- Zr₆PtC₄ (Cmcm, No. 63): r2SCAN average interband contribution to Im(ε) in the 800–2500 nm range 36
- TiNb₄Mo (P-3m1, No. 164): r2SCAN average interband contribution to Im(ε) in the 800–2500 nm range 42